| compound | symmetry | case | functional | remark | result |
|---|---|---|---|---|---|
| clean RuAl(110) | - | Mo atom (in Cl4Mo; bonded to 4 Cl, and to 2 Ru and Al of the surface) of reacted MoCl5 (split into Cl4Mo (on Al and Ru) and Cl (on Al and Ru)), coverage 1.00 × 10¹⁴ cm⁻² | RPBE ΔSCF on r²SCAN+rVV10 geometries | not checked against measurements; other products may be lower; about the mean of a spin-split line; less sure for a transition metal in a compound | vacuum-referenced Mo 3d5/2 binding-energy shift from Mo bonded to 6 C in gas-phase molybdenum hexacarbonyl (using the adsorbate-free surface's work function) -1.81 eV |
| an O vacancy in amorphous In2O3 | - | 180-atom sample no. 2 | HSE06 (relaxed in HSE06) | a learned potential made the glass; not checked against measurements; the RPA puts such levels lower in energy | EC − ε(+2/0) with each charge state at its lowest-energy site -0.58 eV |
| gas-phase reaction Sn(NMe2)4 → SnH(NMe2)3 + MeN=CH2 | - | - | PBE0-D3(BJ) | - | magnitude of the imaginary vibrational frequency at the first-order saddle point 740 cm⁻¹; internuclear distance of the partially broken C-H bond in the activated complex 1.804 Å; internuclear distance of the partially broken Sn-N bond in the activated complex 2.267 Å; Sn···H separation in the TS structure for the nascent bond 1.971 Å |
| PdO⁺ + Cl + 2e⁻ channel in electron ionization of gaseous PdOCl | - | - | ωB97M-V//ωB97X-D3(BJ) | not checked against measurements | thermochemical threshold at 0 K 11.75 eV |
| amorphous InGaZnO_x (In/Ga/Zn molar ratio 2/1/1) | - | In atom (bonded to 6 O at 2.15 to 2.27 Å), non-defective cell, melt-quench realization 7 | r²SCAN | such values missed their lab check, which had only other elements; a learned potential made the glass | C_Q (e²qQ/h) of ¹¹⁵In -141 MHz; quadrupolar asymmetry parameter ηQ 0.49 |
| (2×2)-O_hcp/Ru(0001) at θ_O = 0.25 | - | Ru atom (in C7H5O2Ru; bonded to 7 C, and to 2 Ru of the surface) of reacted RuCpEt(CO)2 (split into C7H5O2Ru (on Ru) and C2H5 (on Ru)), coverage 0.99 × 10¹⁴ cm⁻² | RPBE ΔSCF on r²SCAN+rVV10 geometries | not checked against measurements; other products may be lower; less sure for a transition metal in a compound | core-level Ru 3d5/2 binding-energy shift (relative to Ru bonded to 8 C in gaseous RuCpEt(CO)2, after adding the adsorbate-free surface's work function) -1.70 eV |
| the gas-phase dissociative electron attachment e⁻ + SiF(NCO) → SiF⁻ + NCO | - | - | r²SCAN-D4//ωB97X-D3(BJ) | not checked against measurements | thermochemical threshold at 0 K 3.80 eV |
| (0001)-oriented β-Si3N4 with 6.0 NH2 and 6.0 NH surface species per nm² | - | band of the scissor of NH2 bonded to Si (5 modes per cell) at the reacting site before the step N-H* + Hf(NEtMe)4 → N-Hf(NEtMe)3* + HNEtMe, slab model with a cell area of 1.5 nm² | r²SCAN+rVV10 | not checked against measurements | IIR per cell (E ⊥ surface) 150 km/mol |
| the reaction CH3NH* → CH2NH* + H* on Mo(111) | - | - | harmonic transition-state theory on rev-vdW-DF2 | this method missed its lab check on barriers | log10 of the forward rate constant in s⁻¹ at 200 °C 6.7; log10 of the forward rate constant in s⁻¹ at 300 °C 7.7; log10 of the forward rate constant in s⁻¹ at 400 °C 8.4; log10 of the site-normalized backward rate constant in s⁻¹ at unit coverages, 300 °C 5.0 |
| amorphous InGaZnO_x (In/Ga/Zn molar ratio 1/2/1) | - | O atom (bonded to 3 In and 1 Zn; 3.88 Å from the defect) at an O vacancy (charge 0; the missing O was bonded to 1 In, 1 Ga and 1 Zn; nearest metals Ga at 1.6 Å, Zn at 1.8 Å, In at 2.0 Å, Zn at 3.4 Å and Ga at 3.5 Å) | r²SCAN | not checked against measurements; a learned potential made the glass; with the core hole its sign may differ | initial-state ΔBE(O 1s) vs. the O mean in the defect-free film 0.26 eV; O 1s binding energy shift in the initial-state approximation, relative to the same atom without the defect -0.02 eV |
| amorphous SiO2 with 4.1 OH per nm², carrying the product of O-H* + Mo(C6H6)2 → O-Mo(C6H6)(C6H6·H)* | - | H2 adsorbed, at a gas pressure of 10 Pa, in a 1.45 nm² simulation cell | transition-state theory on r²SCAN+rVV10 | not checked against measurements; one patch of a glass that a learned potential made; the precursor's own reaction is doubtful; the slab has a lower form | log10 θeq of the intact molecule at 250 °C, neglecting reactions -8.0 |
| silicon | - | Mn interstitial, charge +2, spin 5/2, about Td symmetry, nucleus: Si with 4 Si at 2.35 Å, 4.82 Å from the atom with the most spin, mean of 4 alike | PBEsol on HSE06 geometries | the isotropic part lacks core polarization | isotropic hyperfine interaction with the ²⁹Si nucleus -1.12 MHz; ²⁹Si anisotropic HFCC A_aniso (A∥ = A_iso + 2A_aniso) -0.78 MHz |
| amorphous oxide of Ga and Zn in the atomic ratio 5:1 | - | Ga atom (neighbours O at 1.85, 1.88 and 1.89 Å; nearest metal Zn at 2.91 Å; 1.8 Å from the defect) with the most spin in its sphere at an O vacancy (charge +1; the missing O was bonded to 2 Ga and 2 Zn; nearest metals Ga at 1.8 Å, Zn at 2.0 Å, Zn at 2.2 Å, Ga at 2.3 Å and Ga at 3.2 Å) | LAK on r²SCAN geometries | not checked against measurements; a learned potential made the glass; the isotropic part lacks core polarization; this form is never the stable one in HSE06 | ⁶⁹Ga isotropic hyperfine coupling constant 2630 MHz; principal ⁶⁹Ga hyperfine coupling constant of smallest magnitude 2561 MHz; ⁶⁹Ga HFC tensor principal value of intermediate magnitude 2566 MHz; largest-magnitude principal component of the gallium-69 hyperfine interaction 2762 MHz |
| wurtzite-structure (B4) CoO(0001) with 5.7 bridging OH per nm², standing in for the native oxide of cobalt | - | reaction O-H* + Mo(NMe2)4 → O-Mo(NMe2)3* + HNMe2 (Mo(NMe2)4 = tetrakis(dimethylamido)molybdenum), at a gas pressure of 10 Pa, in a 1.40 nm² simulation cell | transition-state theory on HSE06-D3(BJ)//r²SCAN+rVV10 | r2SCAN+rVV10 missed its lab check on sticking probabilities; a spin crossing wasn't calculated; an electron probably moves on adsorption; includes a rearrangement of the surface | log10 of the net rate per site in s⁻¹ at 150 °C, for this reaction in the absence of competing ones 4.2; log10 of the net rate per site in s⁻¹ at 250 °C, for this reaction in the absence of competing ones 4.1; log10 of the net rate per site in s⁻¹ at 350 °C, for this reaction in the absence of competing ones 4.1; log10 of the net rate per site in s⁻¹ at 450 °C, for this reaction in the absence of competing ones 4.0 |
| surface reaction RhF2* + H* ⟶ RhF* + HF* on the Al/Rh-terminated RhAl(110) slab | - | - | harmonic transition-state theory on rev-vdW-DF2 | this method missed its lab check on barriers; only an estimate, as no saddle converged; further bonds break past the saddle | log10 of the forward rate constant in site⁻¹ s⁻¹ at 200 °C and unit coverages -1.1; log10 of the forward rate constant in site⁻¹ s⁻¹ at 300 °C and unit coverages 1.6; log10 of the forward rate constant in site⁻¹ s⁻¹ at 400 °C and unit coverages 3.5; log10 of the site-normalized backward rate constant in s⁻¹ at unit coverages, 300 °C 10.4 |
| gaseous BCl2(OH2) | - | name: aquadichloroboron | binary-encounter-Bethe (BEB) theory on Hartree-Fock orbitals with an ωB97M-V threshold | not checked against measurements | maximum total ionisation cross section by electron impact 10.6 Å²; electron energy at the ionization cross section maximum 72 eV |
| Au adatom (on S face) on free-standing Janus 2H-WSSe monolayer | - | - | HSE | such sites, shapes and spins missed their lab check | height of the Au atom above the outermost atomic plane (q = 0) 2.38 Å; Bader partial charge on the Au atom, cell charge 0 -0.06 e; net spin magnetic moment (q = -1) 0.0 Bohr magnetons; nearest-neighbor distance of the Au atom (to S) in the -1 charge state 2.87 Å; height of the Au atom above the outermost atomic plane (q = -1) 2.23 Å; Bader partial charge on the Au atom, cell charge -1 -0.32 e |
| GaN (wurtzite), Mg content 4.17% and Ta content 2.08% of cation sites | - | zero external stress, random alloy modelled by one Ga45Mg2TaN48 SQS | r²SCAN+rVV10 | not checked against measurements | open-circuit longitudinal sound velocity along the c axis 7.93 km/s |
| indium phosphide | F-43m | In-site As at the (111) ISF, 0 charge state, referenced to the corresponding site in the bulk | HSE06 on r²SCAN geometries (VASP) | not checked against measurements | relative energy of the site with local hexagonal stacking 0.4 Å from the fault midplane on the cation-face side -0.066 eV; site energy E_site in hexagonal (ABA) stacking at a distance of 3.0 Å from the central plane of the fault in the anion-face direction -0.015 eV |
| the gas-phase dissociative ionization e⁻ + SiCl(NH2)3 → Si(NH2)3 + Cl⁺ + 2 e⁻ | - | - | CCSD(T)//ωB97X-D3(BJ) | not checked against measurements | thermochemical threshold at 0 K 18.03 eV |
| rutile titanium dioxide | - | Cr replacing Ti, chemical potentials referenced to the elemental phases | rev-vdW-DF2 with HSE06 band edges | not checked against measurements | defect formation energy at mid-gap 3.75 eV; energetically most favorable charge state, Fermi level halfway between VBM and CBM -1 e |
| Bi_4 cluster on monolayer MoS2 | - | before reaction with the surface | HSE06+D3(BJ)//r²SCAN+rVV10 | the same calculation in r2SCAN+rVV10 missed its lab check; the flat form isn't level | energy of the heaped or upright form less the flat-lying form -1.45 eV |
| surface decomposition of HCN* to CH* + N* on the Al termination of Al3Ta(110) | - | - | rev-vdW-DF2 | - | carbon-nitrogen distance in the activated complex (bond being broken) 1.94 Å; TS imaginary mode frequency with a frozen slab (absolute value) 467 cm⁻¹; net adsorbate charge at the transition state from Bader analysis -3.10 e; zero-point vibrational energy correction to the forward reaction barrier -0.06 eV |
| the reaction CH3N(CH3)CH2CHN(CH3)CH3* → CH3N(CH3)CH2CHN(CH2)CH3* + H* on Al/Co-terminated CoAl(110) | - | - | rev-vdW-DF2 | - | carbon-hydrogen distance in the activated complex (bond being broken) 1.49 Å; TS imaginary mode frequency with a frozen slab (absolute value) 789 cm⁻¹; net adsorbate charge at the transition state from Bader analysis -0.87 e; zero-point vibrational energy correction to the forward reaction barrier -0.13 eV |